First-principles data

PBEsol gives a Mn-on-Al substitution in wurtzite AlN (charge +2, 2 unpaired electrons) a distance from Mn to N (the 3 nearest N) of 1.80 Å, a stretching force constant between Mn and N (the 3 nearest N) of 13.0 eV/Å², a distance from Mn to N (the 4th nearest N) of 1.81 Å and a stretching force constant between Mn and N (the 4th nearest N) of 11.9 eV/Å².